Relaxed structures from a DFT study of interstitial Co at the 90° Shockley partial in Ge (Fd-3m)

They can include metastable forms and reference structures, such as a clean host or a free molecule. Learned potentials proposed many of the starting structures, and made any amorphous part.

The defect in the dipole's cell (CoGe576, charge +1, net moment 2 μB), relaxed in r2SCAN:
577
Lattice="19.6782 -19.7375 0.0104 21.9969 19.7375 -0.0297 0 0 16.0607" pbc="T T T"
Ge 20.513 -16.856 0.016
Ge 22.793 -16.017 0.015
Ge 15.748 -13.555 0.007
Ge 22.699 -13.56 0.009
Ge 18.067 -12.731 0.013
Ge 24.977 -12.695 0.006
Ge 11.007 -10.284 0.018
Ge 18.026 -10.264 0.01
Ge 24.946 -10.254 0.002
Ge 20.349 -9.447 0.007
Ge 20.376 -6.985 0.007
Ge 15.733 -6.157 0.002
Ge 22.7 -6.163 0.002
Ge 29.567 -6.209 0.013
Ge 8.612 -6.142 0.011
Ge 29.585 -3.768 0.018
Ge 8.53 -3.666 -0.001
Ge 15.834 -3.688 0.002
Ge 22.802 -3.702 0.003
Ge 3.833 -2.878 0.021
Ge 18.207 -2.878 0.001
Ge 25.134 -2.879 -0.008
Ge 18.52 -0.426 0.008
Ge 1.138 0.415 0.029
Ge 7.676 2.918 -0.005
Ge 21.148 2.87 0
Ge 14.358 3.019 0.016
Ge 30.6 3.59 0.039
Ge 23.495 3.702 -0.001
Ge 37.88 3.717 -0.017
Ge 16.66 3.765 0.002
Ge 30.641 6.092 0.017
Ge 16.721 6.2 0.005
Ge 23.607 6.163 -0.002
Ge 32.987 6.947 -0.022
Ge 19.026 7.006 -0.002
Ge 25.947 6.975 0.001
Ge 25.981 9.444 -0.002
Ge 12.159 9.455 -0.016
Ge 19.047 9.454 0
Ge 14.458 10.251 0.02
Ge 21.351 10.278 -0.007
Ge 28.313 10.262 0.01
Ge 21.318 12.735 -0.01
Ge 28.29 12.74 -0.003
Ge 16.719 13.503 -0.018
Ge 23.622 13.562 -0.011
Ge 23.528 16.022 -0.013
Ge 18.91 16.812 -0.013
Ge 31.893 -3.023 0.132
Ge 3.502 -0.414 0.082
Ge 7.952 0.45 0.072
Ge 14.432 12.683 0.052
Ge 13.925 0.642 0.274
Ge 32.408 -0.673 0.61
Ge 11.606 0.649 1.304
Ge 34.724 -0.731 1.583
Ge 11.044 3.002 1.841
Ge 12.199 -6.08 1.944
Ge 12.235 -3.575 1.876
Ge 24.337 0.405 1.935
Co 35.132 1.549 1.925
Ge 8.718 7.066 1.936
Ge 17.059 -16.851 2.027
Ge 19.354 -16.011 2.028
Ge 19.242 -13.553 2.02
Ge 26.127 -13.527 1.999
Ge 14.538 -12.782 2.023
Ge 21.545 -12.73 2.015
Ge 14.507 -10.285 2.012
Ge 21.506 -10.272 2.012
Ge 28.377 -10.251 1.981
Ge 16.848 -9.457 2.02
Ge 30.691 -9.499 2
Ge 9.836 -9.432 2.029
Ge 23.809 -9.439 2.012
Ge 30.679 -7.081 2.006
Ge 16.877 -6.978 2.022
Ge 23.833 -6.988 2.01
Ge 9.844 -6.922 2.014
Ge 19.223 -6.168 2.017
Ge 26.143 -6.172 2.001
Ge 5.036 -3.688 2.035
Ge 19.326 -3.701 2.02
Ge 26.23 -3.719 2.003
Ge 35.221 -3.068 2.023
Ge 21.675 -2.875 2.008
Ge 28.542 -2.918 2.038
Ge 7.357 -2.826 2.045
Ge 14.679 -2.816 1.987
Ge 28.796 -0.456 1.954
Ge 21.964 -0.42 1.988
Ge 17.491 0.424 2.038
Ge 39.387 0.423 1.988
Ge 4.269 2.886 2.016
Ge 17.717 2.881 2.014
Ge 24.65 2.858 1.994
Ge 27.042 3.646 1.99
Ge 20.038 3.705 2.01
Ge 6.513 3.769 1.98
Ge 13.273 3.898 1.997
Ge 27.122 6.127 1.997
Ge 34.174 6.128 1.995
Ge 20.144 6.162 2.006
Ge 13.299 6.303 2.009
Ge 29.482 6.925 2.04
Ge 15.609 7.033 2.013
Ge 22.464 6.993 2.004
Ge 29.505 9.43 2.016
Ge 15.611 9.46 2.023
Ge 22.5 9.455 2.004
Ge 17.903 10.279 2.007
Ge 24.82 10.279 2.003
Ge 17.868 12.723 2.005
Ge 24.797 12.746 2.001
Ge 20.158 13.545 2.002
Ge 27.116 13.581 2.004
Ge 20.064 15.993 1.995
Ge 22.338 16.844 1.993
Ge 22.033 19.308 2.001
Ge 32.967 -6.288 2.097
Ge 15.178 -0.384 2.084
Ge 4.674 0.435 2.089
Ge 31.644 2.758 2.135
Ge 34.066 3.631 2.108
Ge 32.935 -3.863 2.154
Ge 7.088 -0.355 2.197
Ge 31.097 0.335 2.407
Ge 11.742 -0.356 3.607
Ge 11.132 -2.764 3.911
Ge 27.656 0.377 3.935
Ge 35.855 0.367 3.907
Ge 9.889 3.854 3.861
Ge 9.875 6.277 3.92
Ge 20.522 -16.85 4.036
Ge 22.799 -16.008 4.033
Ge 15.752 -13.557 4.033
Ge 22.695 -13.558 4.025
Ge 18.069 -12.733 4.027
Ge 24.982 -12.728 4.017
Ge 11.005 -10.292 4.033
Ge 18.031 -10.27 4.024
Ge 24.94 -10.284 4.015
Ge 20.352 -9.453 4.02
Ge 27.233 -9.468 3.996
Ge 13.337 -9.425 4.013
Ge 20.379 -6.993 4.019
Ge 27.232 -7.041 4.007
Ge 13.352 -6.92 3.987
Ge 29.542 -6.312 4.01
Ge 22.698 -6.165 4.016
Ge 8.682 -6.053 4.033
Ge 15.715 -6.129 4.028
Ge 29.563 -3.908 4.022
Ge 22.798 -3.709 4.012
Ge 15.789 -3.647 4.035
Ge 8.672 -3.532 4.025
Ge 3.804 -2.888 4.033
Ge 18.183 -2.863 4.029
Ge 25.119 -2.887 4.006
Ge 3.482 -0.423 4.038
Ge 25.342 -0.431 3.982
Ge 38.238 -0.447 3.951
Ge 1.157 0.426 4.014
Ge 20.871 0.416 4.032
Ge 28.133 2.81 4.045
Ge 14.294 2.908 3.98
Ge 21.161 2.871 4.013
Ge 7.624 3.017 4.015
Ge 16.606 3.711 4.017
Ge 23.509 3.698 4.003
Ge 37.849 3.72 4
Ge 16.698 6.164 4.019
Ge 23.619 6.165 4.006
Ge 32.987 6.935 4.03
Ge 19.007 6.983 4.011
Ge 25.963 6.981 4.003
Ge 12.162 7.071 4.013
Ge 19.037 9.434 4.01
Ge 12.153 9.49 4.02
Ge 26.001 9.46 4.005
Ge 14.467 10.244 4.038
Ge 21.341 10.266 4.013
Ge 28.338 10.297 4.015
Ge 21.31 12.722 4.011
Ge 28.338 12.793 4.007
Ge 16.721 13.519 4.023
Ge 23.611 13.552 4.007
Ge 23.508 16.009 4.002
Ge 18.92 16.836 4.003
Ge 36.349 -3.772 4.065
Ge 18.499 -0.41 4.085
Ge 14.035 0.446 4.063
Ge 35.533 2.879 4.088
Ge 30.633 6.082 4.082
Ge 14.448 12.666 4.072
Ge 31.793 -3.013 4.181
Ge 30.566 3.578 4.173
Ge 8.052 0.629 4.301
Ge 31.23 -0.663 4.712
Ge 10.361 0.64 5.342
Ge 28.91 -0.648 5.744
Ge 10.924 2.982 5.87
Ge 17.036 -16.856 6.043
Ge 19.337 -16.022 6.043
Ge 19.234 -13.562 6.04
Ge 26.126 -13.51 6.039
Ge 14.558 -12.734 6.035
Ge 21.537 -12.739 6.035
Ge 14.529 -10.256 6.018
Ge 21.496 -10.282 6.031
Ge 28.385 -10.259 5.999
Ge 23.799 -9.457 6.022
Ge 30.685 -9.463 6.035
Ge 9.834 -9.439 6.043
Ge 16.864 -9.443 6.028
Ge 16.892 -6.974 6.024
Ge 23.816 -7.01 6.024
Ge 30.678 -7.043 6.042
Ge 9.844 -6.934 6.037
Ge 19.234 -6.166 6.025
Ge 26.121 -6.206 6.016
Ge 12.193 -6.089 6.012
Ge 26.177 -3.77 6.018
Ge 5.018 -3.71 6.03
Ge 19.34 -3.705 6.024
Ge 12.222 -3.586 5.986
Ge 28.48 -3.026 6.004
Ge 21.687 -2.875 6.021
Ge 35.167 -2.921 6.035
Ge 7.319 -2.822 6.021
Ge 34.875 -0.451 5.962
Ge 21.98 -0.422 6.033
Ge 24.313 0.421 6.012
Ge 39.378 0.418 5.962
Ge 4.275 2.9 6.03
Ge 17.703 2.873 6.027
Ge 24.623 2.874 6.024
Ge 13.234 3.742 5.997
Ge 20.034 3.698 6.018
Ge 26.99 3.688 6.03
Ge 6.524 3.793 6.043
Ge 13.268 6.187 6.005
Ge 20.142 6.159 6.019
Ge 27.104 6.157 6.023
Ge 34.231 6.155 6.026
Ge 8.735 7.046 5.955
Ge 15.574 6.988 6.027
Ge 22.466 6.982 6.016
Ge 15.594 9.428 6.042
Ge 22.499 9.444 6.017
Ge 29.495 9.454 6.031
Ge 17.896 10.245 6.019
Ge 24.82 10.265 6.015
Ge 17.872 12.688 6.017
Ge 24.791 12.732 6.011
Ge 20.152 13.55 6.016
Ge 27.108 13.561 6.013
Ge 20.068 16.007 6.018
Ge 22.347 16.85 6.012
Ge 22.058 19.318 5.99
Ge 32.978 -6.272 6.086
Ge 32.952 -3.851 6.138
Ge 14.633 -2.814 6.068
Ge 6.806 -0.384 6.13
Ge 4.504 0.433 6.07
Ge 17.32 0.429 6.095
Ge 31.963 2.798 6.146
Ge 34.279 3.679 6.085
Ge 29.459 6.966 6.058
Ge 14.894 -0.346 6.203
Ge 32.596 0.389 6.425
Ge 10.231 -0.389 7.62
Ge 27.938 0.342 7.845
Ge 10.853 -2.802 7.917
Ge 36.045 0.384 7.926
Ge 9.893 3.842 7.91
Ge 22.794 -16.015 8.047
Ge 15.74 -13.56 8.048
Ge 22.701 -13.558 8.042
Ge 18.059 -12.733 8.047
Ge 24.979 -12.692 8.038
Ge 18.025 -10.266 8.042
Ge 24.95 -10.25 8.033
Ge 13.346 -9.45 8.028
Ge 20.347 -9.448 8.039
Ge 27.251 -9.434 8.007
Ge 13.378 -6.962 8.003
Ge 20.375 -6.986 8.038
Ge 27.268 -6.995 8.023
Ge 15.733 -6.157 8.034
Ge 22.699 -6.163 8.033
Ge 29.575 -6.195 8.044
Ge 8.612 -6.142 8.042
Ge 36.326 -3.797 8.014
Ge 8.53 -3.666 8.03
Ge 15.834 -3.688 8.033
Ge 22.802 -3.702 8.033
Ge 18.206 -2.878 8.032
Ge 25.134 -2.879 8.023
Ge 18.52 -0.426 8.039
Ge 25.513 -0.434 7.955
Ge 38.348 -0.438 7.989
Ge 20.853 0.418 8.019
Ge 28.197 2.81 7.989
Ge 7.677 2.918 8.025
Ge 21.146 2.87 8.032
Ge 14.358 3.019 8.046
Ge 23.492 3.701 8.032
Ge 37.833 3.712 8.031
Ge 16.66 3.764 8.032
Ge 30.646 6.092 8.047
Ge 16.721 6.2 8.034
Ge 23.607 6.162 8.029
Ge 9.867 6.263 7.964
Ge 32.994 6.943 8.029
Ge 12.166 7.035 8.007
Ge 19.026 7.006 8.028
Ge 25.948 6.975 8.033
Ge 25.981 9.444 8.029
Ge 12.159 9.456 8.014
Ge 19.048 9.453 8.03
Ge 21.351 10.279 8.024
Ge 28.314 10.261 8.042
Ge 21.318 12.736 8.023
Ge 28.291 12.74 8.027
Ge 16.72 13.505 8.013
Ge 23.622 13.563 8.021
Ge 23.528 16.023 8.021
Ge 18.899 16.832 8.017
Ge 20.514 -16.854 8.052
Ge 11.008 -10.289 8.051
Ge 29.606 -3.75 8.052
Ge 3.833 -2.877 8.054
Ge 3.503 -0.414 8.116
Ge 1.14 0.417 8.07
Ge 7.953 0.45 8.103
Ge 35.532 2.818 8.06
Ge 30.607 3.589 8.08
Ge 14.459 10.251 8.051
Ge 14.434 12.683 8.084
Ge 31.917 -2.99 8.177
Ge 13.926 0.642 8.305
Ge 32.48 -0.648 8.702
Ge 11.606 0.649 9.334
Ge 34.791 -0.635 9.744
Ge 12.235 -3.575 9.906
Ge 11.044 3.001 9.871
Ge 26.128 -13.526 10.029
Ge 21.542 -12.73 10.046
Ge 14.504 -10.295 10.043
Ge 21.505 -10.273 10.042
Ge 28.378 -10.25 10.011
Ge 30.691 -9.498 10.03
Ge 23.808 -9.439 10.042
Ge 30.682 -7.08 10.035
Ge 23.833 -6.988 10.04
Ge 9.845 -6.923 10.045
Ge 19.221 -6.169 10.048
Ge 26.143 -6.171 10.031
Ge 12.198 -6.08 9.975
Ge 26.233 -3.717 10.033
Ge 35.219 -3.022 10.039
Ge 21.674 -2.875 10.038
Ge 14.679 -2.815 10.018
Ge 28.797 -0.452 9.981
Ge 21.964 -0.421 10.019
Ge 24.336 0.405 9.966
Ge 39.37 0.419 10.022
Ge 4.274 2.886 10.045
Ge 17.716 2.88 10.045
Ge 24.651 2.858 10.025
Ge 34.167 3.534 10.046
Ge 27.044 3.646 10.021
Ge 20.037 3.706 10.041
Ge 6.516 3.77 10.01
Ge 13.273 3.897 10.027
Ge 27.125 6.127 10.028
Ge 34.161 6.056 10.028
Ge 20.144 6.162 10.036
Ge 13.3 6.302 10.039
Ge 15.609 7.032 10.042
Ge 22.464 6.993 10.035
Ge 8.719 7.067 9.966
Ge 29.506 9.429 10.047
Ge 22.5 9.454 10.034
Ge 17.904 10.278 10.037
Ge 24.82 10.279 10.034
Ge 17.867 12.722 10.035
Ge 24.797 12.746 10.032
Ge 20.154 13.552 10.031
Ge 27.117 13.58 10.035
Ge 20.055 16.003 10.024
Ge 22.332 16.846 10.024
Ge 22.02 19.308 10.034
Ge 17.051 -16.854 10.056
Ge 19.346 -16.013 10.058
Ge 19.24 -13.556 10.05
Ge 14.506 -12.792 10.053
Ge 16.843 -9.461 10.051
Ge 9.837 -9.433 10.059
Ge 16.876 -6.981 10.053
Ge 32.969 -6.287 10.128
Ge 5.037 -3.689 10.066
Ge 19.325 -3.702 10.05
Ge 28.545 -2.914 10.067
Ge 7.358 -2.826 10.075
Ge 15.178 -0.384 10.115
Ge 4.677 0.435 10.121
Ge 17.491 0.424 10.069
Ge 31.706 2.761 10.148
Ge 29.486 6.924 10.07
Ge 15.612 9.458 10.053
Ge 32.955 -3.864 10.184
Ge 7.09 -0.355 10.228
Ge 31.09 0.353 10.426
Ge 11.742 -0.356 11.638
Ge 35.76 0.353 11.842
Ge 11.132 -2.764 11.941
Ge 9.89 3.853 11.892
Ge 24.982 -12.728 12.046
Ge 24.94 -10.285 12.044
Ge 20.346 -9.459 12.05
Ge 27.232 -9.468 12.026
Ge 13.335 -9.426 12.041
Ge 20.377 -6.998 12.048
Ge 27.232 -7.041 12.037
Ge 13.352 -6.921 12.017
Ge 29.542 -6.312 12.038
Ge 22.696 -6.167 12.045
Ge 29.566 -3.908 12.05
Ge 22.797 -3.71 12.041
Ge 25.119 -2.887 12.034
Ge 25.344 -0.43 12.012
Ge 38.175 -0.443 11.97
Ge 1.155 0.424 12.041
Ge 27.658 0.379 11.963
Ge 35.492 2.822 12.019
Ge 14.293 2.908 12.011
Ge 21.161 2.871 12.044
Ge 7.625 3.016 12.045
Ge 16.605 3.711 12.048
Ge 23.509 3.698 12.033
Ge 37.815 3.687 12.024
Ge 16.698 6.164 12.049
Ge 23.62 6.165 12.037
Ge 9.874 6.276 11.95
Ge 32.994 6.929 12.042
Ge 19.007 6.983 12.042
Ge 25.964 6.98 12.033
Ge 12.161 7.069 12.043
Ge 19.036 9.434 12.04
Ge 12.153 9.487 12.049
Ge 26.001 9.46 12.035
Ge 21.34 10.267 12.041
Ge 28.339 10.296 12.045
Ge 21.308 12.723 12.037
Ge 28.339 12.793 12.037
Ge 23.61 13.551 12.036
Ge 23.507 16.008 12.03
Ge 18.901 16.843 12.03
Ge 20.527 -16.851 12.058
Ge 22.802 -16.008 12.06
Ge 15.733 -13.582 12.052
Ge 22.696 -13.558 12.053
Ge 18.053 -12.748 12.055
Ge 11.007 -10.298 12.061
Ge 18.024 -10.281 12.052
Ge 8.682 -6.053 12.063
Ge 15.715 -6.129 12.058
Ge 36.334 -3.777 12.071
Ge 15.789 -3.647 12.065
Ge 8.672 -3.532 12.055
Ge 3.803 -2.888 12.062
Ge 18.183 -2.863 12.059
Ge 3.481 -0.425 12.068
Ge 18.5 -0.41 12.116
Ge 14.036 0.446 12.094
Ge 20.872 0.416 12.063
Ge 28.153 2.811 12.067
Ge 30.64 6.083 12.111
Ge 14.466 10.239 12.068
Ge 14.449 12.659 12.1
Ge 16.718 13.518 12.052
Ge 31.796 -3.013 12.201
Ge 30.595 3.579 12.177
Ge 8.053 0.628 12.332
Ge 31.226 -0.661 12.718
Ge 10.362 0.64 13.373
Ge 28.913 -0.651 13.77
Ge 34.853 -0.464 13.946
Ge 10.924 2.982 13.901
Ge 14.529 -10.258 14.045
Ge 28.384 -10.262 14.029
Ge 26.12 -6.208 14.044
Ge 12.193 -6.089 14.041
Ge 26.175 -3.772 14.046
Ge 12.222 -3.586 14.016
Ge 28.477 -3.029 14.028
Ge 24.316 0.421 14.042
Ge 39.36 0.404 13.973
Ge 13.233 3.742 14.028
Ge 20.034 3.698 14.049
Ge 34.284 3.675 14.048
Ge 13.268 6.187 14.035
Ge 20.142 6.159 14.049
Ge 34.232 6.153 14.045
Ge 8.734 7.044 13.985
Ge 22.466 6.982 14.045
Ge 22.499 9.444 14.046
Ge 17.895 10.245 14.05
Ge 24.82 10.265 14.045
Ge 17.87 12.688 14.044
Ge 24.791 12.732 14.04
Ge 20.151 13.548 14.042
Ge 27.108 13.561 14.043
Ge 20.065 16.004 14.035
Ge 22.344 16.848 14.039
Ge 22.048 19.314 14.012
Ge 17.046 -16.867 14.051
Ge 19.342 -16.026 14.062
Ge 19.232 -13.566 14.063
Ge 26.125 -13.512 14.069
Ge 14.558 -12.737 14.057
Ge 21.535 -12.741 14.063
Ge 21.495 -10.284 14.06
Ge 23.798 -9.458 14.051
Ge 30.683 -9.467 14.064
Ge 9.835 -9.439 14.068
Ge 16.863 -9.445 14.057
Ge 16.892 -6.975 14.053
Ge 23.815 -7.011 14.053
Ge 30.675 -7.048 14.07
Ge 9.844 -6.934 14.066
Ge 32.975 -6.28 14.111
Ge 19.234 -6.167 14.055
Ge 5.018 -3.711 14.059
Ge 19.341 -3.705 14.053
Ge 21.688 -2.875 14.051
Ge 35.162 -2.929 14.054
Ge 7.319 -2.822 14.051
Ge 14.634 -2.813 14.098
Ge 21.982 -0.423 14.063
Ge 4.505 0.432 14.098
Ge 17.32 0.429 14.125
Ge 4.275 2.899 14.059
Ge 17.703 2.873 14.058
Ge 24.628 2.874 14.052
Ge 26.999 3.687 14.051
Ge 6.524 3.792 14.073
Ge 27.106 6.156 14.053
Ge 15.574 6.988 14.058
Ge 29.46 6.966 14.083
Ge 15.594 9.427 14.073
Ge 29.496 9.454 14.061
Ge 32.948 -3.861 14.159
Ge 6.807 -0.385 14.16
Ge 14.894 -0.346 14.233
Ge 31.966 2.802 14.17
Ge 32.584 0.39 14.43
Ge 10.231 -0.389 15.651
Ge 10.853 -2.801 15.947
Ge 27.943 0.339 15.874
Ge 36.09 0.36 15.864
Ge 9.892 3.841 15.941
Ge 27.247 -9.44 16.037
Ge 13.379 -6.961 16.032
Ge 36.329 -3.797 16.034
Ge 38.377 -0.464 16.023
Ge 25.515 -0.435 15.986
Ge 20.854 0.418 16.048
Ge 28.193 2.807 16.017
Ge 35.589 2.834 15.99
Ge 9.866 6.263 15.995
Ge 12.165 7.035 16.038
Ge 13.347 -9.45 16.055
Ge 27.261 -7.002 16.053
